Calculated properties

Q: What does SevenNet-l3i5 (machine-learned potential) give for ordered Sn₀.₅Ge₀.₅In₂Te₄ [P2/m] (remark: doubtful: it includes the strain energy of another functional's geometry)?
A: The E_mix (ref. GeIn₂Te₄ and SnIn₂Te₄, both R-3m) is 0.744 meV atom⁻¹.